Computed values

crystal; symmetry; method; optical reflectivity R at 450 nm [%]; optical reflectivity R at 550 nm [%]; optical reflectivity R at 633 nm [%]; optical reflectivity R at 650 nm [%]
YScNi2; Amm2; r2SCAN meta-GGA; 53; 55; 58; 59
ordered CaGe0.5Si0.5; P2_1/m; r2SCAN meta-GGA; 43; 41; 34; 33
LaIrSiH; P4/nmm; r2SCAN meta-GGA; 44; 46; 40; 39
CoRhPt6; P4/mmm; r2SCAN meta-GGA; 70; 71; 73; 73